Pd6TaV (P4/mmm, tetragonal) / hybrid DFT (HSE06) / density of electronic states g(E) within roughly 0.4 eV on either side of the Fermi level: 0.197 states/eV per atom / max. atomic spin moment m_s: 2.215 Bohr magnetons
Nb3Ti (Fm-3m, cubic), Zr substituting for Ti (Zr_Ti), site fraction 1/8 / hybrid DFT (HSE06) / density of electronic states g(E) within roughly 0.4 eV on either side of the Fermi level: 1.339 states/eV per atom
Ga2LaRh3 (P6/mmm, hexagonal), Ba substituting for La (Ba_La), site fraction 1/6 / GAM / density of electronic states g(E) within roughly 0.4 eV on either side of the Fermi level: 0.571 states/eV per atom
O8TiVW2 (Pmm2, orthorhombic) / DFT (r2SCAN) (remark: doubtful) / density of electronic states g(E) within roughly 0.4 eV on either side of the Fermi level: 0.280 states/eV per atom / spin polarization ratio near the Fermi energy: 69.99 %
NiP2Si (P3m1, trigonal) / DFT (PBEsol) / density of electronic states g(E) within roughly 0.4 eV on either side of the Fermi level: 0.364 states/eV per atom
Au3Sn4U3 (I-43d, cubic) / HSE12s (remark: not the ground state) / density of electronic states g(E) within roughly 0.4 eV on either side of the Fermi level: 0.404 states/eV per atom / spin polarization ratio near the Fermi energy: -26.88 % / max. atomic spin moment m_s: 2.047 Bohr magnetons
Al6NiRu5 (P4/mmm, tetragonal), Fe substituting for Ru (Fe_Ru) (site 3 of 3), site fraction 1/20 / MGGAC / density of electronic states g(E) within roughly 0.4 eV on either side of the Fermi level: 0.558 states/eV per atom / spin polarization ratio near the Fermi energy: -3.84 % / max. atomic spin moment m_s: 2.858 Bohr magnetons
La13Zn2 (P-1, triclinic) / hybrid DFT (HSE06) / density of electronic states g(E) within roughly 0.4 eV on either side of the Fermi level: 1.101 states/eV per atom
Heusler Ga2LiRh, Ir substituting for Rh (Ir_Rh), site fraction 1/8 / hybrid DFT (HSE06) / density of electronic states g(E) within roughly 0.4 eV on either side of the Fermi level: 0.305 states/eV per atom
RhPt2B (Pmmn), neutral Pt vacancy, 32-atom cell / DFT (r2SCAN) / density of electronic states g(E) within roughly 0.4 eV on either side of the Fermi level: 0.651 states/eV per atom
Al6Co2Ni3Pt (P2/m, monoclinic) / r2SCAN+rVV10 / density of electronic states g(E) within roughly 0.4 eV on either side of the Fermi level: 0.330 states/eV per atom / spin polarization ratio near the Fermi energy: 5.26 % / max. atomic spin moment m_s: 1.034 Bohr magnetons
YCu4P2 (P42/mnm) / DFT (PBEsol) / density of electronic states g(E) within roughly 0.4 eV on either side of the Fermi level: 0.259 states/eV per atom
BaAuZn2Si (I4mm), Cd substituting for Zn, 1 in 10 / hybrid DFT (HSE06) / density of electronic states g(E) within roughly 0.4 eV on either side of the Fermi level: 0.313 states/eV per atom
LaCuO3 (R-3c) / BEEF-vdW / density of electronic states g(E) within roughly 0.4 eV on either side of the Fermi level: 0.269 states/eV per atom
PtSe2Te2Zr (P3m1, trigonal), I substituting for Se (I_Se) (next to 3 Zr), site fraction 1/8 / rVV10 / density of electronic states g(E) within roughly 0.4 eV on either side of the Fermi level: 0.352 states/eV per atom
PPt6Y2 (C2/m, monoclinic), S substituting for P (S_P), 16.7% S doping / hybrid DFT (HSE06) / density of electronic states g(E) within roughly 0.4 eV on either side of the Fermi level: 0.300 states/eV per atom
Al3Ba2 (P-1, triclinic), Hg substituting for Al (Hg_Al) (site 1 of 2), site fraction 1/18 / HISS / density of electronic states g(E) within roughly 0.4 eV on either side of the Fermi level: 0.454 states/eV per atom
MoNbPt14 (P4/mmm, tetragonal), neutral Pt vacancy defect (Vac_Pt) (site 3 of 5), 32-atom supercell / DFT (PBEsol) / density of electronic states g(E) within roughly 0.4 eV on either side of the Fermi level: 1.015 states/eV per atom
C6Hf4NbTi (P3m1, trigonal), N substituting for C (N_C) (site 1 of 6), site fraction 1/24 / DFT (r2SCAN) / density of electronic states g(E) within roughly 0.4 eV on either side of the Fermi level: 0.179 states/eV per atom
Co2AuCu3Sn6 (P312), Ni substituting for Co (next to 2 Cu and 6 Sn), 1 in 6 / DFT (PBEsol) / density of electronic states g(E) within roughly 0.4 eV on either side of the Fermi level: 0.502 states/eV per atom
Ba8Mg (I4/mmm, tetragonal) / rev-vdW-DF2 / density of electronic states g(E) within roughly 0.4 eV on either side of the Fermi level: 1.509 states/eV per atom
MnRh3Ti4 (P4/mmm, tetragonal) / DFT (PBEsol) / density of electronic states g(E) within roughly 0.4 eV on either side of the Fermi level: 0.843 states/eV per atom
La5Pb3Sb (P6_3/mcm, hexagonal), neutral Pb vacancy defect (Vac_Pb), 36-atom supercell / DFT (r2SCAN) / density of electronic states g(E) within roughly 0.4 eV on either side of the Fermi level: 0.786 states/eV per atom
VSi2 (P3212), Zn substituting for Si, 1 in 18 / r2SCAN+rVV10 / density of electronic states g(E) within roughly 0.4 eV on either side of the Fermi level: 0.430 states/eV per atom